First-principles data

At the r2SCAN level, Y5Zn [P4/mmm] shows a ρ_0λ along c of 23.82 10⁻¹⁶ Ω m². At the r2SCAN level, MgLaZn2Cd [I-4m2] shows a ρ_0λ along c of 16.61 10⁻¹⁶ Ω m². At the r2SCAN level, TiVGe [I4/mmm] shows a ρ_0λ along c of 15.47 10⁻¹⁶ Ω m² and an energy per atom referenced to the P4/nmm structure of 0.33 meV/atom. At the r2SCAN level, BaCu2As2 [P4/mmm] (remark: doubtful: two programs disagree under PBEsol) shows a ρ_0λ along c of 21.17 10⁻¹⁶ Ω m². According to PBEsol, hexagonal nickel monogermanide [No. 191] has a ρ_0λ along c of 6.750 10⁻¹⁶ Ω m² and an energy per atom referenced to the Pnma structure of 95.37 meV/atom. At the r2SCAN level, hexagonal SnW [No. 191] shows a ρ_0λ along c of 8.515 10⁻¹⁶ Ω m². According to r2SCAN, tetragonal Ga2Au2Ba [No. 139] has a ρ_0λ along c of 22.57 10⁻¹⁶ Ω m². According to r2SCAN+D3(BJ)-ATM, hexagonal TiScB4 [No. 191] (1/1 SL) has a ρ_0λ along c of 12.25 10⁻¹⁶ Ω m². At the r2SCAN level, tetragonal AlTi4 [No. 87] shows a ρ_0λ along c of 16.10 10⁻¹⁶ Ω m². At the r2SCAN level, ZrCo2Si2 [I4/mmm] shows a ρ_0λ along c of 8.704 10⁻¹⁶ Ω m². According to r2SCAN, NbCu2Al3 [P4/mmm] has a ρ_0λ along c of 15.37 10⁻¹⁶ Ω m². At the r2SCAN level, Hf2Zr2C [P-3m1] shows a ρ_0λ along c of 30.96 10⁻¹⁶ Ω m².